Calculated properties

Calculations on a neutral Rh vacancy in Nb3Rh [Fm-3m] (32-atom cell, Nb-rich) with r2SCAN yield a formation energy of 2.73 eV. With PBEsol, we obtain for a neutral Co vacancy (site 1 of 4) in Co8W2NbTa [P3m1] (36-atom simulation cell, with respect to the elemental phases) (remark: doubtful: the cells may be in different spin or electronic states, so their differences needn't come from the stated change) a formation energy of 2.28 eV. Calculations on a neutral Sb-on-Ge antisite defect in V6GeSb [Pm-3] (32-atom simulation cell, with respect to the elemental phases) with r2SCAN yield a formation energy of 0.25 eV. Calculations on a neutral Zr vacancy (13-fold site) in Hf5Zr3N2 [C2/c] (40-atom cell, from the pure elements) with PBEsol yield a formation energy of 2.88 eV. With HSE06, we obtain for a neutral Pd vacancy (site 1 of 3) in AuPd3Ca2Si4 [P-4m2] (40-atom simulation cell, with respect to the elemental phases) (remark: doubtful: it includes the strain energy of another functional's geometry) a formation energy of 2.47 eV. With SevenNet-l3i5 (machine-learned potential), we obtain for a neutral native P interstitial in GaIn2P3 [Pmn2_1] (24-atom simulation cell, with respect to the elemental phases) a formation energy of 2.33 eV. Calculations on a neutral Au vacancy in Bi2AuY [P4/mmm] (32-atom simulation cell, with respect to the elemental phases) with r2SCAN+rVV10 yield a formation energy of 0.37 eV. Calculations on a neutral At vacancy in CuSr2O2At [R-3m] (42-atom simulation cell, with respect to the elemental phases) with r2SCAN yield a formation energy of 3.56 eV. Calculations on a neutral Xe interstitial in La6P3As2Bi [C2/m] (36-atom cell, from the pure elements) with r2SCAN yield a formation energy of 5.64 eV. With LDA, we obtain for a neutral Mo vacancy in Mo2MgSi2 [P4/mbm] (30-atom simulation cell, with respect to the elemental phases) (remark: doubtful: it includes the strain energy of another functional's geometry) a formation energy of 2.03 eV. With SevenNet-0 (machine-learned potential), we obtain for a neutral Ba vacancy in Ba2AgO6I [R-3] (40-atom cell, from the pure elements) a formation energy of 7.68 eV. With PBEsol, we obtain for a neutral Sn-on-Ge antisite defect in ordered Sn0.25Ge0.125Si0.625 [Cmm2] (32-atom simulation cell, with respect to the elemental phases) a formation energy of 0.32 eV.